Compound, System, Functional, Remark, Result
gaseous SiCl2(PMe3), -, PBE0-D3(BJ), -, "Si-Cl internuclear separation (center-ligand) 2.164 Å; Si-P internuclear separation (center-ligand) 2.363 Å; q_IAO of the central Si 0.29 e; q_Bader(Si), central atom 1.41 e"
the transition state of the gas-phase ligand exchange WOCl4 + SiH2I2 → WOCl3I + SiH2ClI, singlet path, ωB97X-D3(BJ), -, forming Si–Cl bond length 2.29 Å; Si–Cl Mayer bond order (forming bond) 0.73
gaseous SiCl2(NiPr2)⁺, "singlet, cation of: dichloro(diisopropylamido)silicon", ωB97X-D3(BJ), -, Si–Cl distance (center to ligand) 1.965 Å; silicon–nitrogen distance 1.631 Å; Cl-Si-Cl bond angle 115 deg; min ∠Cl-Si-N 121 deg; largest angle subtended at Si by Cl and N 124 deg
the transition state of the gas-phase ligand exchange SiHCl3 + Al(N(CH3)2)3 → SiHCl2N(CH3)2 + Al(N(CH3)2)2Cl, singlet path, ωB97X-D3(BJ), -, r(Si–Cl) for the bond being broken 2.07 Å; bond order (Mayer) of the Si–Cl bond undergoing cleavage 1.05; r(Al–N) for the bond being broken 1.82 Å; bond order (Mayer) of the Al–N bond undergoing cleavage 0.93; forming Si–N bond length 2.85 Å; Si–N Mayer bond order (forming bond) 0.13
entrance-channel complex of the gas-phase WCl₅ + SiH(NH₂)₃ → WHCl₄ + SiCl(NH₂)₃ reaction, doublet; second reactant: a molecular model of a hydride on nitride; surface modeled: silicon nitride, ωB97X-D3(BJ), -, separation of the silicon and chlorine atoms between which the reaction forms a bond 3.33 Å; Mayer bond order of the Si–Cl bond formed in the reaction 0.05
"reactant-side complex (gas-phase ligand exchange, CuCl + SiH₂Cl₂ → CuH + SiHCl₃)", calculated as a singlet, ωB97X-D3(BJ), -, separation of the silicon and chlorine atoms between which the reaction forms a bond 4.31 Å; Mayer bond order of the Si–Cl bond formed in the reaction 0.03
"reactant-side complex (gas-phase ligand exchange, CuCl + SiH(CH₃)₃ → CuH + SiCl(CH₃)₃)", calculated as a singlet, ωB97X-D3(BJ), -, separation of the silicon and chlorine atoms between which the reaction forms a bond 4.34 Å; Mayer bond order of the Si–Cl bond formed in the reaction 0.00
pre-reaction complex of the gas-phase addition WOF₄ + SiH₂Cl₂ → W(SiH₂ClO)ClF₄, calculated as a singlet, ωB97X-D3(BJ), -, r_Si–Cl (bond cleaved in the reaction) 2.08 Å; Mayer bond order for the silicon–chlorine bond that undergoes cleavage in the reaction 1.00; separation of the tungsten and chlorine atoms between which the reaction forms a bond 2.89 Å; Mayer bond order of the W–Cl bond formed in the reaction 0.22; separation of the silicon and oxygen atoms between which the reaction forms a bond 5.32 Å; Mayer bond order of the Si–O bond formed in the reaction 0.00
the gas-phase oxidative addition RhCl(CO)2 + SiH2Cl2 → Rh(SiH2Cl)Cl2(CO)2, -, ωB97X-D3(BJ), -, "d(Si–Cl) of the broken bond in the product 2.60 Å; MBO of the broken Si–Cl bond in the product 0.32; Rh-Si distance in the product (new bond) 2.34 Å; Rh-Si Mayer BO (bond formed, product) 0.75; Rh-Cl distance in the product (new bond) 2.31 Å; Rh-Cl Mayer BO (bond formed, product) 0.78"
transition state for the gas-phase ligand-exchange reaction SiCl₄ + AlH(CH₃)₂ → SiHCl₃ + Al(CH₃)₂Cl, elementary reaction 1 of 2 in the spin-singlet route, ωB97X-D3(BJ), -, r_Si–Cl (bond cleaved in the reaction) 2.09 Å; Mayer bond order for the silicon–chlorine bond that undergoes cleavage in the reaction 1.00; r_Al–H (bond cleaved in the reaction) 1.61 Å; Mayer bond order for the aluminum–hydrogen bond that undergoes cleavage in the reaction 0.73; separation of the silicon and hydrogen atoms between which the reaction forms a bond 2.22 Å; Mayer bond order of the Si–H bond formed in the reaction 0.19
post-reaction complex of the ligand exchange MoO₂Cl₂ + SiH(CH₃)₃ → MoH(O)₂Cl + SiCl(CH₃)₃ in the gas phase, calculated as a singlet, ωB97X-D3(BJ), -, separation of the silicon and chlorine atoms between which the reaction forms a bond 2.12 Å; Mayer bond order of the Si–Cl bond formed in the reaction 0.88
transition state for the gas-phase ligand-exchange reaction MoO₂Cl₂ + SiH(CH₃)₃ → MoH(O)₂Cl + SiCl(CH₃)₃, reaction path with 2S+1 = 1, ωB97X-D3(BJ), -, forming Si–Cl bond length 2.47 Å; Si–Cl Mayer bond order (forming bond) 0.49
activated complex through which SiH₂Cl₂ oxidatively adds to RhCl(PF₃) in the gas phase to yield Rh(SiH₂Cl)Cl₂(PF₃), elementary reaction 2 of 2 in the spin-singlet route, ωB97X-D3(BJ), -, r_Si–Cl (bond cleaved in the reaction) 2.47 Å; Mayer bond order for the silicon–chlorine bond that undergoes cleavage in the reaction 0.46; separation of the rhodium and silicon atoms between which the reaction forms a bond 2.27 Å; Mayer bond order of the Rh–Si bond formed in the reaction 0.88; separation of the rhodium and chlorine atoms between which the reaction forms a bond 2.33 Å; Mayer bond order of the Rh–Cl bond formed in the reaction 0.72
the intermediate in the aqueous cleavage of the Si-Cl bond of SiH2(SiH3)-Cl (a cluster model of silicon after a halogen's etch) by water (helped by HF), "3 further explicit waters, etchant at 1 mol/L, associative path; at this point: adduct", B3LYP-D4/C-PCM, -, "r(Si–Cl_leaving) 2.517 Å; silicon–oxygen distance in the new bond 1.879 Å; ∠(new bond, bond to LG) 175 deg"
activated complex through which SiH₂Cl₂ oxidatively adds to IrCl(CO)₂ in the gas phase to yield Ir(SiH₂Cl)Cl₂(CO)₂, reaction path with 2S+1 = 1, ωB97X-D3(BJ), -, r(Si–Cl) for the bond being broken 2.27 Å; bond order (Mayer) of the Si–Cl bond undergoing cleavage 0.75; forming Ir–Si bond length 2.54 Å; Ir–Si Mayer bond order (forming bond) 0.55; forming Ir–Cl bond length 2.37 Å; Ir–Cl Mayer bond order (forming bond) 0.49
transition state of the gas-phase reaction SiCl(CH3)3 + Si(OH)3(Si(OH)3) → Si(CH3)3(Si(OH)3) + SiCl(OH)3, "singlet path; second reactant: a molecular model of an oxygen vacancy, which is an Si-Si bond; surface modeled: silica", ωB97X-D3(BJ), "another of the model's groups binds in the highest saddle, which may lie too low", forming Si–Cl bond length 3.04 Å; Si–Cl Mayer bond order (forming bond) 0.19